First-principles data

In-Ga-Zn oxide (amorphous, 1:3:6 metal atomic ratio), Zn atom (bonded to 4 O; 2.34 Å from the defect) at an O vacancy holding one H (charge -1; as H on metal; the missing O was bonded to 1 In, 1 Ga and 2 Zn; nearest metals Zn at 1.9 Å, Zn at 2.0 Å, Ga at 2.0 Å, In at 2.2 Å and Zn at 2.8 Å)
functional: HSE06 on r2SCAN geometries
remark: such values missed their lab check; a learned potential made the glass; it may ionize in a larger cell; metals trap two of the electrons, and in HSE06 such forms are almost never as stable as charge +1
⁶⁷Zn NMR quadrupolar coupling parameter C_Q: 31.5 MHz

amorphous InZnO_x (In/Zn = 1/5), Zn atom (bonded to 4 O at 1.96 to 2.06 Å) (the higher in coupling of 2 such), melt-quench model no. 4, without defects
functional: LAK on r2SCAN geometries
remark: such values missed their lab check; a learned potential made the glass
⁶⁷Zn NMR quadrupolar coupling parameter C_Q: 47.9 MHz

amorphous InZnO_x (In/Zn = 1/3), Zn atom (bonded to 4 O and 1 H; to 4 O without the defect; 1.97 Å from the defect) at an O vacancy holding one H (charge +1; as H on metal; the missing O was bonded to 4 Zn; nearest metals Zn at 1.9 Å, Zn at 2.0 Å, Zn at 2.0 Å, Zn at 3.0 Å and Zn at 3.5 Å)
functional: r2SCAN
remark: such values missed their lab check; a learned potential made the glass
⁶⁷Zn NMR quadrupolar coupling parameter C_Q: 10.7 MHz
EFG asymmetry parameter η: 0.82

amorphous GaZnO_x (Ga/Zn = 1/5), Zn atom (bonded to 4 O; 2.67 Å from the defect) at interstitial H (charge +1; as a hydroxyl; nearest metals Zn at 2.5 Å, Zn at 2.6 Å, Zn at 2.6 Å, Zn at 2.7 Å and Zn at 2.7 Å)
functional: HSE06 on r2SCAN geometries
remark: such values missed their lab check; a learned potential made the glass; includes a lasting rearrangement of the glass
⁶⁷Zn NMR quadrupolar coupling parameter C_Q: 26.3 MHz

amorphous InZnO_x (In/Zn = 1/2), Zn atom (bonded to 3 O; to 4 O without the defect; 1.91 Å from the defect) at an O vacancy (charge 0; the missing O was bonded to 2 In and 2 Zn; nearest metals In at 1.5 Å, Zn at 1.9 Å, Zn at 2.4 Å, In at 2.5 Å and Zn at 2.9 Å)
functional: LAK on r2SCAN geometries
remark: such values missed their lab check; a learned potential made the glass; includes a lasting rearrangement of the glass
⁶⁷Zn NMR quadrupolar coupling parameter C_Q: 14.3 MHz

amorphous GaZnO_x (Ga/Zn = 1/2), Zn atom (with a share of the trapped electrons; neighbours O at 1.88 and 2.01 Å; nearest metal Ga at 2.34 Å; 1.53 Å from the defect) at an O vacancy (charge 0; the missing O was bonded to 2 Ga and 1 Zn; nearest metals Zn at 1.5 Å, Ga at 1.9 Å, Ga at 2.4 Å, Ga at 2.9 Å and Zn at 3.2 Å)
functional: r2SCAN
remark: such values missed their lab check; a learned potential made the glass; includes a lasting rearrangement of the glass
⁶⁷Zn NMR quadrupolar coupling parameter C_Q: 48.0 MHz
EFG asymmetry parameter η: 0.34

amorphous GaZnO_x (Ga/Zn = 1/1), Zn atom (bonded to 5 O at 1.97 to 2.48 Å), melt-quench model no. 7, without defects
functional: LAK on r2SCAN geometries
remark: such values missed their lab check; a learned potential made the glass; the sign means little, as η is near 1
⁶⁷Zn NMR quadrupolar coupling parameter C_Q: 14.9 MHz

In-Ga-Zn oxide (amorphous, 5:1:6 metal atomic ratio), Zn atom (neighbours O at 1.95, 1.97 and 2.04 Å; H at 1.61 Å; nearest metal Zn at 2.80 Å; 1.61 Å from the defect) at an O vacancy holding two H (charge 0; as two H on metals; the missing O was bonded to 1 In and 2 Zn; nearest metals Zn at 1.9 Å, In at 2.1 Å, Zn at 2.1 Å, Zn at 2.8 Å and Zn at 3.0 Å)
functional: r2SCAN
remark: such values missed their lab check; a learned potential made the glass; includes a lasting rearrangement of the glass; the sign means little, as η is near 1
⁶⁷Zn NMR quadrupolar coupling parameter C_Q: -15.5 MHz
EFG asymmetry parameter η: 0.95